formula	space group	theory	bulk modulus [GPa]
Cu2OF2	C2/c	r2SCAN+U+rVV10	125